Compound & Space group & System & Method & Remark & Result \\
\hline
H2O2/HCl-mediated oxidation of the Ge-Ge bond of Ge(OH)3-GeH3 (cluster model for Ge) in water & - & multi-step oxidation pathway, 3 extra explicit waters, 1 mol L⁻¹ pre-associated etchant & ωB97M-V/SMD//B3LYP-D4 & this method missed its lab check & E_el(reactant complex) − E_el(separated reactants) -54.2 kJ/mol; electronic energy of the first transition state relative to the separated reactants (Ge-Cl forms and Ge-Ge breaks) -9.0 kJ/mol; electronic energy of the intermediate relative to the separated reactants (with the bond broken and nothing in its place) -32.7 kJ/mol; electronic energy of the second transition state relative to the separated reactants (2 Ge-O bonds form, Ge-Cl breaks and O-O breaks) 53.1 kJ/mol; electronic energy ΔE of the product complex referenced to the free reactants -428.3 kJ/mol \\
hydroxylated α-Al2O3 (0001) with a bridging OH density of 15.3 nm⁻² & - & reaction O-H* + Ti(C5Me5)(OMe)3 → O-Ti(C5Me5)(OMe)2* + MeOH (first ligand exchange), 1.37 nm² surface cell & rev-vdW-DF2//r²SCAN+rVV10 & r2SCAN+rVV10 missed its lab check on barriers; other bonds change too & ΔE‡_rev (adsorbed products → TS) 0.94 eV \\
calcium fluoride & No. 225 & diffusion of the Sc_{Ca}-v_{Ca} complex, path: the lowest for long-range travel, charge -1 & r²SCAN & not checked against measurements & migration barrier 2.26 eV; pressure derivative of the migration barrier, dE_m/dP 20.3 Å3; strain derivative of the migration barrier for biaxial strain in the (001) plane (tensile positive), minimum over orientations -196 meV/%; highest slope of migration energy vs. tensile biaxial strain in the (001) plane among hop orientations -110 meV/%; (∂E_m/∂ε)_min over orientations, uniaxial stress along [110], tension positive -83 meV/%; largest (most positive) strain coefficient of the migration energy among orientations, under uniaxial tension along [110] 25 meV/% \\
gas-phase dissociation VCl3(OSiMe3)⁻ → VCl2(OSiMe3) + Cl⁻ & - & - & ωB97M-V//ωB97X-D3(BJ) & not checked against measurements & D(0 K) 3.03 eV \\
HfO2 & Pca21 & Sc on Hf's site next to Si on Hf's site, charge -2, spin 1/2, about C1 symmetry, nucleus: Si with 3 O at 1.68 to 1.70 Å, part of the defect and with the most spin & HSE & the electron may be partly the host's own; the isotropic part lacks core polarization & ²⁹Si isotropic hyperfine coupling constant -1690 MHz; silicon-29 dipolar hyperfine coupling constant (A∥ − A_iso)/2 -59.4 MHz \\
conversion of Sc(OH)2(NHScF2(H2O))(H2O) into Sc(OH)2(NH2)(H2O) and ScF3(H2O) by reaction with HF in water & - & 1 mol dm⁻³ in pure water, undissociated forms, no explicit solvent & PBE0-D3(BJ)/SMD//B3LYP-D4 & checked against only a few measurements; the continuum hydrates HF too weakly & reaction Gibbs energy Δ_rG at 25 °C -105.8 kJ/mol \\
bare Ge(100), with buckled dimers (p(2×2)) & - & Si atom (in C4H12NSi; bonded to 2 H and N, and to Ge of the surface) of the adsorbed product of the step SiH2(NEt2)2 → SiH2(NEt2)* + NEt2*, coverage 0.78 per nm² & r²SCAN ΔSCF on r²SCAN+rVV10 geometries & its lab check passed, but had no case like this; the product may have lower forms & binding energy E_b of the silicon 2p3/2 level with respect to the vacuum level of the surface without adsorbates (calibrated to one measured line) 104.94 eV \\
the aqueous cleavage of the Sn-N bond of Sn(OH)3-NHSn(OH)3 (a cluster model of the oxidised surface of a nitride of Sn) by HF2⁻ & - & 3 further explicit waters, etchant at 1 mol/L, a path on which the metal first binds the new group & ωB97M-V/C-PCM//B3LYP-D4 & this method missed its lab check; the metal has fewer neighbors than in many solids, so may react far more easily than its film; the metal may hold too few waters; ωB97M-V's barriers on metals are below measured ones; forms with a further bridge, which can be much lower, were left out & Gibbs free energy barrier at 25 °C (largest rise from the reactants or any preceding minimum) 73.2 kJ/mol; log10 of the pseudo-first-order Eyring rate constant per bond in s⁻¹ at 25 °C and 1 mol/L etchant 0.0 \\
amorphous InZnO_x (In/Zn = 5/1) & - & Zn atom (neighbours O at 1.89, 1.98 and 2.02 Å; H at 1.69 Å; nearest metal In at 2.88 Å; 1.69 Å from the defect) at interstitial H (charge -1; as H on metal; nearest metals Zn at 1.7 Å, In at 2.0 Å, Zn at 2.5 Å, Zn at 3.2 Å and In at 3.3 Å) & r²SCAN ΔSCF & not checked against measurements; a learned potential made the glass; usually not the lowest form at this charge; without the cell's charged background, about 0.2 eV higher per unit of positive charge & Zn 2p core-level binding energy shift relative to the Zn average in the defect-free film -0.21 eV \\
zinc-blende gallium phosphide & - & oxygen–cadmium complex (O_{P}–Cd_{Ga}), q = -2 & r²SCAN & such values missed their lab check, which had only other elements; one k-point can split like atoms by about 0.3 eV & Ga 2p binding-energy shift from the defect-free crystal in the initial-state approximation (average of 2 atoms 2.5 Å from the defect center) -0.64 eV; Ga 2p initial-state CLS (binding-energy scale, perfect-crystal reference) of one atom at a distance of 2.6 Å from the defect centre -1.13 eV; P 2p initial-state CLS (binding-energy scale, perfect-crystal reference) of one atom at a distance of 2.9 Å from the defect centre -0.99 eV; P 2p binding-energy shift from the defect-free crystal in the initial-state approximation (average of 2 atoms 3.4 Å from the defect center) -1.00 eV; P 2p binding-energy shift from the defect-free crystal in the initial-state approximation (average of 2 atoms 3.7 Å from the defect center) -0.59 eV; P 2p initial-state CLS (binding-energy scale, perfect-crystal reference) of one atom at a distance of 3.8 Å from the defect centre -0.40 eV \\
Si(OSiH3)F2–OSiH3 + H3O⁺(aq) (Si–O acid hydrolysis, SiO2 cluster model) & - & associative path, 1 extra explicit water, 1 M etchant & ωB97M-V/SMD//B3LYP-D4 & this method missed its lab check; with so few waters the barrier may be far off & in vacuo electronic energy contribution to the free energy of activation at 25 °C 48.9 kJ/mol; continuum solvation correction ΔΔG_solv to the free-energy barrier at 25 °C -5.1 kJ/mol; zero-point vibrational energy (ZPVE) contribution to the Gibbs energy of activation at 25 °C 9.9 kJ/mol; thermal enthalpy contribution to the Gibbs free energy of activation at 25 °C -3.1 kJ/mol; entropic component of the activation free energy (−TΔS, 25 °C) 54.7 kJ/mol \\
gas-phase dissociation Mo(CO)5(NMe3) → Mo(CO)4(NMe3) + CO & - & - & r²SCAN-D4//ωB97X-D3(BJ) & not checked against measurements & bond cleavage energy at 0 K 1.61 eV \\
Co adatom on pseudomorphic 2 ML Cu/Ir(111) & - & - & transition-state theory on r²SCAN+rVV10 & not checked against measurements; the added element's arrangement is assumed; only a scale, as the barrier is under 3 kT & rate constant k_hop(25 °C) per path, easiest direction 4.8e+11 s⁻¹; rate constant k_hop(100 °C) per path, easiest direction 7.6e+11 s⁻¹; rate constant k_hop(250 °C) per path, easiest direction 1.3e+12 s⁻¹; rate constant k_hop(400 °C) per path, easiest direction 1.7e+12 s⁻¹ \\
polar orthorhombic (Pca21) Hf0.5Zr0.5O2 with Tm on 6.25% of the cation sites and compensating vacancies on 1.56% of the O sites & - & fully relaxed, one Hf15Zr15Tm2O63 SQS, uniform switching through the tetragonal P4_2/nmc structure & r²SCAN+rVV10 & 4f levels left out & volume per cation at the transition state 33.75 Å3; theoretical electronic band gap (at the transition state) 4.2 eV \\
amorphous InZnO_x (In/Zn = 1/3) & - & Zn atom (bonded to 4 O; 2.51 Å from the defect) at interstitial H (charge +1; as a hydroxyl; nearest metals Zn at 2.3 Å, Zn at 2.4 Å, Zn at 2.5 Å, Zn at 2.8 Å and In at 3.3 Å) & HSE06 on r²SCAN geometries & such values missed their lab check; a learned potential made the glass; includes a lasting rearrangement of the glass & ⁶⁷Zn quadrupole coupling C_Q (eQV_zz/h) 23.9 MHz \\
tungsten disilicide & No. 139 & hafnium diffusing by the vacancy mechanism, occupying the W lattice site, associated with a missing W atom & r²SCAN & - & Bader charge of Hf in the lowest-energy configuration 1.21 e; m_Hf, lowest-energy state 0 μ_B; ground-state relaxation volume 3.4 Å3; minimum Hf-Si distance in the ground state 2.63 angstrom; minimum Hf-W distance in the ground state 3.22 angstrom \\
an O vacancy near the interface of amorphous La2O3 on amorphous HfO2 & - & 3.2 Å into the amorphous HfO2 from interface 2, at a site bonded to 3 Hf & TASK & one site in one model; the same calculation in HSE06 missed its lab check & effective correlation energy U_eff at charge state 0 0.78 eV; effective correlation energy U_eff at charge state -1 0.03 eV \\
Si32C16O48H32 model of organosilicate glass (SiCOH) in which one bridge in four is CH2 & - & reaction Si-C + CH3OH → Si-OCH3 + H-C of one molecule with one Si-C bond, site selected as typical, Si–C distance 1.86 Å, first shell of 2 O and 2 C for the attacked Si, 2 H and 2 Si for the leaving C, Si–C–neighbor angles 108°, 110°, 118° & rev-vdW-DF2 on r²SCAN+rVV10 geometries & not checked against measurements; the glass is a bond-switching model & relative energy ΔE of the reactant complex (free gas + empty glass = 0) -0.62 eV \\
wurtzite aluminum nitride & No. 186 & silicon–boron complex (Si_{Al}–B_{Al}), charge 0, spin 1/2, about C1 symmetry, nucleus: Al with 4 N at 1.88 to 1.95 Å, 3.21 Å from the atom with the most spin & PBEsol on HSE06 geometries & the isotropic part lacks core polarization & ²⁷Al isotropic hyperfine coupling constant 102 MHz; ²⁷Al anisotropic hyperfine constant b (A∥ = a + 2b) 2.86 MHz \\
gaseous IrF(CO) & - & name: carbonylfluoroiridium & binary-encounter-Bethe (BEB) theory on G0W0 levels//ωB97X-D3(BJ) & not checked against measurements & peak total electron-impact ionisation cross-section 10.4 Å²; electron energy at the ionization cross section maximum 88 eV \\
unpassivated GaN(10-10) surface & - & etch step (*N)2(*NH)GaBr → the surface without it + GaBr(g) (GaBr leaving; once the site has reacted with 1 HBr), 0.99 nm² supercell & r²SCAN+rVV10 & - & highest occupied orbital energy of the initial slab on the absolute vacuum scale -6.33 eV; pre-reaction lowest unoccupied energy level of the slab with respect to vacuum -4.34 eV; top of the slab's occupied states relative to vacuum at the end of the step, with any evolved gas removed -5.53 eV; vacuum-aligned lowest unoccupied level of the product slab, free of gaseous products -5.03 eV \\
germanium dangling bond back-bonded to three germanium atoms near the interface of GeO2 with Ge(001) & - & 1.5 Å into the Ge from interface 2, total charge 0, reaction: Ge• + H2O → Ge-OH + H & r²SCAN+rVV10 & one path at one site in one model; the end is hardly a minimum; not checked against measurements & energy of the reaction-path end point relative to the neutral dangling bond and H2O at infinite separation 1.21 eV \\
the reaction C2H5* → CH3CH* + H* on Al-terminated D023-ZrAl3(110) & - & - & harmonic transition-state theory on RPBE//rev-vdW-DF2 & - & log10 of the rate constant of the forward reaction in s⁻¹ at 200 °C -0.7; log10 of the rate constant of the forward reaction in s⁻¹ at 300 °C 1.6; log10 of the rate constant of the forward reaction in s⁻¹ at 400 °C 3.2; log10 of the backward rate constant in site⁻¹ s⁻¹ at 300 °C and unit coverages 1.5 \\
Cu(Me-amd) adsorbed on Al/Cu-terminated η2-CuAl(001) (axes b < c < a) & - & Me-amd: N,N'-dimethylacetamidinate & optB88-vdW//rev-vdW-DF2 & the same calculation in rev-vdW-DF2 missed its lab check on binding energies & Gibbs adsorption energy within the harmonic approximation at 200 °C and 10 Pa -2.98 eV; Gibbs adsorption energy within the harmonic approximation at 300 °C and 10 Pa -2.66 eV; Gibbs adsorption energy within the harmonic approximation at 400 °C and 10 Pa -2.34 eV \\